bixbyite In2O3, molybdenum dopant on an indium site adjacent to the oxygen self-interstitial, charge 0, spin 1/2, on the In site with 6 O at a mean 2.19 Å, about C1 symmetry, nucleus: Mo with 7 O at 1.80 to 2.38 Å, part of the defect and with the most spin by PBEsol on HSE06 geometries (remark: transition-metal guests' couplings missed their lab check; the orbital term is left out, and may be large) -> isotropic hyperfine coupling constant a_iso of ⁹⁵Mo 48.0 MHz, molybdenum-95 axial hyperfine coupling b (A∥ = a + 2b) 25.2 MHz
monoclinic Ga2O3, molybdenum dopant on a gallium site, charge +2, spin 1/2, on the Ga site with 6 O at a mean 2.00 Å, about Cs symmetry, nucleus: Mo with 6 O at 1.90 to 2.09 Å, part of the defect and with the most spin by HSE06 hybrid DFT (remark: transition-metal guests' couplings missed their lab check; the orbital term is left out, and may be large) -> isotropic hyperfine coupling constant a_iso of ⁹⁵Mo 75.8 MHz, molybdenum-95 axial hyperfine coupling b (A∥ = a + 2b) 35.0 MHz